Computed values

amorphous SiO2 with 4.1 OH per 100 Å² of surface, reaction O-H* + Hf(MeCp)2Me(OMe) → O-Hf(MeCp)2(OMe)* + CH4 (Hf(MeCp)2Me(OMe) = methoxo(methyl)bis(methylcyclopentadienyl)hafnium) at a full inhibitor layer of butylphosphonic acid (bound by BuPO3H2 + OH* → PC4H10O3* + H2O; 3.4 per nm²), less one molecule per cell,, 1.45 nm² slab cell, gas phase at 10 Pa by transition-state theory on optB88-vdW//r2SCAN+rVV10 (remark: not checked against measurements; a spectator ligand has slipped on or left its metal; one patch of a glass that a learned potential made; the slab has a lower form; with estimated vibrations) => log10 of the site-normalized net reaction rate in s⁻¹ at 150 °C, with competing channels neglected -4.1, log10 of the site-normalized net reaction rate in s⁻¹ at 250 °C, with competing channels neglected -4.0, log10 of the site-normalized net reaction rate in s⁻¹ at 350 °C, with competing channels neglected -3.9
aqueous cleavage of the Si-O bond of SiH-O at a corner of the cage Si4O6, whose other corners bear H (a cluster model of hydrogen silsesquioxane) by OH⁻, microsolvated by 3 extra waters, 1 mol/L etchant, associative route by ωB97M-V/C-PCM//B3LYP-D4 (remark: this method missed its lab check; no saddle was found, so a constrained structure stands in for it) => relative Gibbs energy of TS1 (Si-O formation, 25 °C, separated reactants taken as zero) 48.6 kJ mol⁻¹
Σ3 (112)[1-10] symmetric tilt CSL boundary in CsCl-type IrAl with Ir substituted by Ru, replacing Ir at the most open boundary site, coverage of one solute atom per 0.88 nm² by r²SCAN (remark: not checked against measurements) => impurity segregation energy with respect to a substitutional lattice site in bulk IrAl (negative if bound) 0.41 eV
OSG network (SiCOH) of composition Si22C22O33H66 with as many CH3 groups as silicon atoms, reaction Si-CH3 + HCl → Si-Cl + CH4 of one molecule with one Si-CH3 bond, averaged over 3 representative bonds by PBE0-D3(BJ) on r2SCAN+rVV10 geometries (remark: barely checked against measurements; the glass is a bond-switching model; probably about 0.2 eV too low, to judge by coupled cluster on molecules) => energy of the transition state with respect to the separated reactants (free molecule and glass) 1.72 eV, activation energy relative to the molecule's lowest-energy state next to the bond 2.18 eV
Ru(0001), with a quarter layer of O in hcp hollows (2×2), C atom (in C8H10O2Ru; bonded to 2 H, C and Ru; one of 2 alike) of the adsorbed product of the step Ru(dmbd)(CO)3 → Ru(dmbd)(CO)2* + CO* (dmbd = 2,3-dimethylbutadiene), coverage 0.99 per nm² by r2SCAN on r2SCAN+rVV10 geometries (remark: the product may have lower forms) => Bader atomic charge q(C) in the electronic ground state -0.11 e, q_Bader(C) with the core hole (hole charge included) -1.20 e, change in adsorbate Bader electron population from the ground state to the core-hole state (overestimates electron transfer) 0.87, spread of the C 1s initial-state shifts across like atoms (highest minus lowest) 0.06 eV
amorphous In-Ga-Zn-O (In:Ga:Zn = 1:3:2), O vacancy (charge +1; the missing O was bonded to 2 In, 1 Ga and 1 Zn; nearest metals In at 2.1 Å, Zn at 2.2 Å, In at 2.4 Å, Ga at 3.0 Å and Zn at 3.1 Å) by HSE06 (remark: not checked against measurements; a learned potential made the glass) => energy measured from the midpoint of the two neighbouring charge states' energies (never thermodynamically stable if positive) 0.25 eV
SiI3N(C(CH3)(NCH3))(CH3) adsorbed on a silicon-terminated NiSi2(111) slab by rev-vdW-DF2 (remark: a lower, chelated state may have been missed) => change in zero-point energy upon adsorption 0.03 eV, q_Bader(ads) -0.19 e, ΔΦ upon adsorption (1 adsorbate per 1.54 nm²) -0.87 eV, harmonic ν_max of the adsorbate 3050 cm⁻¹
isolated neutral Sc–Sr atom pair, zero of energy at infinitely separated atoms, lowest electronic state obtained by scalar-relativistic ωB97M-V (remark: not checked against measurements) => interatomic potential energy U(r) at r = 0.6 Å 818.0 eV, interatomic potential energy U(r) at r = 0.7 Å 508.4 eV, interatomic potential energy U(r) at r = 0.8 Å 323.8 eV, interatomic potential energy U(r) at r = 0.9 Å 207.9 eV, interatomic potential energy U(r) at r = 1 Å 136.9 eV, interatomic potential energy U(r) at r = 1.1 Å 92.32 eV
interstitial H in amorphous In-Ga-Zn oxide (In:Ga:Zn = 1:2:1), mean over samples by HSE06 (remark: a learned potential made the glass; the activation energy is too high, to judge by measurements) => macroscopic migration barrier, highest saddle on the easiest long-range path minus deepest-site energy, q = +1 1.38 eV
gas-phase reaction GeBr4 + H2S → GeBr3(SH) + HBr by CCSD(T)//PBE0-D3(BJ) (remark: not checked against measurements; the barrier from the reactants' complex may be much higher) => enthalpy of activation, ΔH‡, at T = 298 K for a single step, with separated reactants as the zero of enthalpy 137.3 kJ mol⁻¹
amorphous oxide of Ga and Zn in the atomic ratio 1:5, Zn atom (bonded to 4 O; 3.38 Å from the defect) at an O vacancy (charge +2; the missing O was bonded to 1 Ga and 2 Zn; nearest metals Zn at 2.0 Å, Ga at 2.0 Å, Zn at 2.5 Å, Zn at 3.2 Å and Ga at 3.2 Å) by LAK on r2SCAN geometries (remark: such values missed their lab check; a learned potential made the glass; the sign means little, as η is near 1) => ⁶⁷Zn C_Q -39.2 MHz
one Mo atom on free-standing monolayer 1H-WS2 with two neighbouring empty S columns by RPBE on r2SCAN+rVV10 geometries (remark: not checked against measurements; leaving the opening costs more) => activation energy for penetration of the sheet from the site where it lands 2.30 eV, energy barrier for passing through the monolayer from its lowest-energy site 2.44 eV
a free-standing (101) film of 6 cation layers cut from rutile (P42/mnm) GeO2, 2×1 cell, with 2 H2O taken up on each face per 46 Å² cell by r2SCAN+rVV10 (remark: not checked against measurements) => relative energy (bulk P42/mnm rutile plus free H2O at 0 K taken as zero) 172.7 meV per cation
reduced-density amorphous InGaZnO4 (ρ = 5.53 g cm⁻³), Ga atom (bonded to 4 O; 3.93 Å from the defect) at an O vacancy (charge +2; the missing O was bonded to 2 In, 1 Ga and 1 Zn; nearest metals Ga at 2.2 Å, In at 2.3 Å, In at 2.6 Å, Zn at 3.7 Å and Zn at 3.7 Å) by r²SCAN (remark: such values missed their lab check; a learned potential made the glass; includes a lasting rearrangement of the glass) => ⁷¹Ga quadrupolar coupling constant C_Q 22.9 MHz, EFG tensor asymmetry 0.74
interstitial F at the Σ9 (221)[1-10] symmetric tilt grain boundary in fluorite CoSi2, solute coverage 0.79 atoms/nm² by GGA-PBEsol (remark: not checked against measurements) => segregation energy at the most favourable site relative to the corresponding bulk CoSi2 site, negative if bound -1.71 eV
gas-phase dissociative ionization e⁻ + aniline → Ph⁺ + NH2 + 2 e⁻ by B2GP-PLYP-D3(BJ)//ωB97X-D3(BJ) (remark: this method's mean absolute error is over its lab check's limit) => reaction threshold energy from thermochemistry at 0 K 12.57 eV
Rh [Fm-3m], S trapped at a vacancy, S next to 8 Rh by r2SCAN+rVV10 on rescaled r2SCAN geometries (remark: not checked against measurements) => binding energy Eb between the vacancy and the S interstitial (zero-point vibrations omitted, positive if binding is favourable) 2.99 eV, trapping energy of interstitial sulfur at the vacancy (positive if trapping is favourable, including r2SCAN zero-point energy) 3.04 eV
wurtzite-type AlN with boron substituted on 2.08% of the cation sites, fully relaxed, single Al47BN48 SQS by r2SCAN+rVV10 => volume/cation 20.53 Å³, axial ratio c/a 1.602, ū (cell-averaged internal parameter) 0.3816
the gas-phase reaction Cu(guan)2 → Cu(guan) + guan, guan: N,N'-diisopropyl-2-dimethylamidoguanidinato by PBE0-D3(BJ) (remark: not checked against measurements) => bond-breaking enthalpy at 298 K 291.4 kJ mol⁻¹, ΔS_rxn at 298 K and 1 bar 219 J/(mol K)
surface reaction CH2CO_ads → CH2_ads + CO_ads over Mo(110) by optB88-vdW//rev-vdW-DF2 (remark: not checked against measurements) => reaction energy at infinite separation of the adsorbed species 0.04 eV
gaseous GeCl3(NSi2H6), name: trichloro(disilylamino)germane by ωB97X-D3(BJ) => net atomic charge of germanium in the Hirshfeld scheme 0.48 e, minimum Hirshfeld charge on a single Cl atom -0.12 e, maximum Cl partial atomic charge (Hirshfeld) -0.10 e, Hirshfeld charge on the disilylamido ligand -0.15 e
e + Ru(CO)4(OH2) → CO + Ru(CO)3(OH2)+ + 2e (dissociative ionization, gas phase) by r2SCAN-D4//ωB97X-D3(BJ) (remark: not checked against measurements) => reaction threshold energy from thermochemistry at 0 K 8.35 eV
hydroxylated rutile SnO2(110) with terminal OH at 4.7 nm⁻² and bridging OH at 4.7 nm⁻², reaction O-Sn(NMe2)3* → O-SnH(NMe2)2* + MeN=CH2 (β-hydride elimination; following O-H* + Sn(NMe2)4 → O-Sn(NMe2)3* + HNMe2; the grafted Sn is bonded to one O and one OH of the surface), in-plane supercell area 1.29 nm² by r2SCAN+rVV10 (remark: not checked against measurements; a lower path may exist; other bonds change too; sensitive to the slab's thickness) => activation energy from the start of the reaction path 1.86 eV, reverse activation energy from the adsorbed products 1.00 eV
the gas-phase reaction Ir(MeCp)(C4H6) → Ir(MeCp) + butadiene, C4H6: butadiene by ωB97M-V//PBE0-D3(BJ) (remark: not checked against measurements) => bond-breaking enthalpy at 298 K 454.0 kJ mol⁻¹, ΔGr at 298 K and 1 bar 388 kJ mol⁻¹, ΔGr at 500 K and 1 bar 343 kJ mol⁻¹, ΔGr at 700 K and 1 bar 298 kJ mol⁻¹
β-silicon nitride, vacancy-assisted diffusion of substitutional phosphorus on nitrogen sites, path: the lowest for long-range travel along one line, charge +1 by GGA-PBEsol (remark: a rival form or path lies close; not checked against measurements) => ΔP_min, lowest principal value of the transition-state elastic dipole tensor less the orientational average of the ground-state one (P > 0 for expansion) -6.9 eV, intermediate principal value of the saddle-point elastic dipole tensor relative to the orientation-averaged ground state (positive = expansive) 3.4 eV, max. principal value of the migration dipole tensor, transition state minus orientational average of the ground state (> 0 for expansion) 11.8 eV
substitutional Sb on the In site in freestanding InSe monolayer by rev-vdW-DF2 (remark: its spin or shape changed in this method; a lower bound, as the guest's own compounds aren't counted; not checked against measurements) => In-rich formation energy for charge state q = 0, with antimony supplied from solid Sb 1.73 eV, Se-rich formation energy for charge state q = 0, with antimony supplied from solid Sb 0.85 eV
adsorbate-free Ir(111), surface Ir atom (bonded to 9 Ir, and to I of the adsorbate; 0.1 Å above the adsorbate-free surface's top heavy atom; one of 2 alike) beside intact adsorbed SiH2I2, adsorbed at an areal density of 0.98/nm² by r2SCAN on r2SCAN+rVV10 geometries (remark: at best metastable, as a reacted form is lower) => Bader atomic charge q(Ir) in the electronic ground state -0.08 e, q_Bader(Ir) with the core hole (hole charge included) -0.23 e
hydroxylated (-111) surface of monoclinic ZrO2, with 4.5 bridging OH groups per nm², HfCl4 adsorbed on a full inhibitor layer of (dimethylamino)trimethylsilane (bound by SiMe3(NMe2) + H* → SiC3H9* + C2H7N; 3.0 per nm²), less one molecule per cell,, 1.33 nm² slab cell, gas phase at 10 Pa by transition-state theory on r2SCAN+rVV10 (remark: not checked against measurements; with estimated vibrations) => log10 θeq of the intact molecule at 250 °C, neglecting reactions 0.0
zinc-blende indium arsenide, platinum substituting for indium by HSE06 (remark: this method missed its lab check) => max. stable charge state q 1 e, lowest stable charge state 0.00 e
AuCu I by GGA-PBEsol (remark: not checked against measurements; the lattice has imaginary phonons at 295 K in one or more functionals) => ρ₀λ product along a (constant mean free path approximation) 8.05 ×10⁻¹⁶ Ω m², c-axis ρ₀λ figure of merit in the constant-mean-free-path approximation 8.68 ×10⁻¹⁶ Ω m², ρλ averaged over directions at constant λ 8.25 ×10⁻¹⁶ Ω m²
(212) twinning boundary in β-phase Sn by r²SCAN (remark: not checked against measurements; r2SCAN puts another bulk phase lower; may depend on the cell's size; the boundary is a wide layer) => work of separation into two free surfaces 0.74 J/m^2
electron-impact cracking of GeH(SiH3) gas to Ge(SiH3)⁺ + H + 2e⁻ by CCSD(T)//ωB97X-D3(BJ) (remark: not checked against measurements) => reaction threshold energy from thermochemistry at 0 K 10.42 eV